Computed values

tetragonal (P42/nmc) ZrO2 with Ce on 3.12% of the cation sites, stress-free, one quasi-random Zr31CeO64 cell
functional: r2SCAN+rVV10
remark: not checked against measurements
mean optical permittivity: 5.17

tetragonal P42/nmc ZrO2 co-doped with Sc on 6.25% of cation sites and F on 3.12% of anion sites, cell and ions relaxed to zero stress, single Zr30Sc2O62F2 SQS cell
functional: HSE
remark: not checked against measurements
mean optical permittivity: 4.64

Sr-doped tetragonal (P42/nmc) ZrO2 with Sr on 3.12% of cation sites and compensating vacancies on 1.56% of O sites, polar-phase (111) in-plane lattice, ε_∥ = -1%, this phase in its lowest-energy epitaxial orientation, single quasirandom Zr31SrO63 supercell
functional: r2SCAN+rVV10
remark: not checked against measurements
mean optical permittivity: 5.04

tetragonal (P42/nmc) HfO2 doped with 12.5 cation% Ce clustered on neighboring cation sites, variable-cell relaxation to zero stress, Hf28Ce4O64 supercell
functional: r²SCAN
remark: not checked against measurements; the tetragonal cell is distorted, and is tetragonal only on average; the cell is held, and may deform if free
mean optical permittivity: 4.98

antimony-doped Hf0.5Zr0.5O2, monoclinic P21/c polymorph, 12.5% cation-site substitution, 3.12% of O sites vacant as compensation, cell and ions relaxed to zero stress, single Hf14Zr14Sb4O62 SQS cell
functional: HSE
remark: not checked against measurements
mean optical permittivity: 4.56

Sr-doped tetragonal (P42/nmc) Hf0.5Zr0.5O2 with Sr on 3.12% of cation sites and compensating vacancies on 1.56% of O sites, polar-phase (001) in-plane lattice, ε_∥ = -1%, this phase in its lowest-energy epitaxial orientation, single quasirandom Zr16Hf15SrO63 supercell
functional: r²SCAN
remark: not checked against measurements; the tetragonal cell is distorted, and is tetragonal only on average
mean optical permittivity: 4.83

Lu-doped tetragonal (P42/nmc) Hf0.5Zr0.5O2 with Lu on 6.25% of cation sites and compensating vacancies on 1.56% of O sites, polar-phase (111) in-plane lattice, ε_∥ = +2%, this phase in its lowest-energy epitaxial orientation, single quasirandom Hf15Zr15Lu2O63 supercell
functional: r²SCAN
remark: not checked against measurements; the tetragonal cell is distorted, and is tetragonal only on average
mean optical permittivity: 4.80

polar Pca2₁ phase of HfO2 with 6.25 cat.% Y and 6.25 cat.% Nb, cell and ions relaxed to zero stress, single Hf28Y2Nb2O64 SQS cell
functional: GGA-PBEsol
remark: not checked against measurements
mean optical permittivity: 5.23

polar o-Hf0.5Zr0.5O2 with 6.25% of the cations replaced by Si, film orientation (111), -2% biaxial strain, Hf15Zr15Si2O64 simulation cell, one quasi-random structure
functional: r²SCAN
remark: not checked against measurements
mean optical permittivity: 4.77

polar orthorhombic (Pca21) HfO2 with In on 6.25% of the cation sites and Nb on 6.25% of the cation sites, stress-free, one quasi-random Hf28In2Nb2O64 cell
functional: DFT-LDA
remark: not checked against measurements
mean optical permittivity: 5.28

monoclinic P21/c Hf0.5Zr0.5O2 doped with 25% Ti on the cation sites, cell and ions relaxed to zero stress, single Hf12Zr12Ti8O64 SQS cell
functional: GGA-PBEsol
remark: not checked against measurements
mean optical permittivity: 5.65

HfO2 in the tetragonal P42/nmc phase with 12.5% silicon substitution on the cation sublattice, cell and ions relaxed to zero stress, single Hf28Si4O64 SQS cell
functional: r2SCAN+rVV10
remark: not checked against measurements; the tetragonal cell is distorted, and is tetragonal only on average; the cell is held, and may deform if free
mean optical permittivity: 4.53